HZO (space group Pc), interstitial nitrogen atom (Nᵢ), polar orthorhombic phase, Hf and Zr in alternate (001) planes, charge 0, spin 1/2, about C1 symmetry, nucleus: Zr with 7 O at 2.02 to 2.25 Å and 1 N at 2.89 Å, 2.89 Å from the atom with the most spin; hybrid DFT (HSE06) (remark: the isotropic part is numerically unsure by about 3 MHz; the isotropic part lacks core polarization); zirconium-91 principal hyperfine coupling (smallest in magnitude): -4.30 MHz; A(⁹¹Zr) principal value (middle in magnitude): -4.85 MHz; ⁹¹Zr principal hyperfine coupling constant of largest magnitude: -9.67 MHz
Mg on In's site with added H near the interface of amorphous HfO2 on amorphous In2O3, 3.0 Å into the amorphous In2O3 from interface 1; hybrid DFT (HSE06) (remark: one site in one model; not checked against measurements); binding energy versus interstitial H 4.9 Å into amorphous In₂O₃, positive if bound, n-type limit with E_F at the a-In₂O₃ CBM: 0.31 eV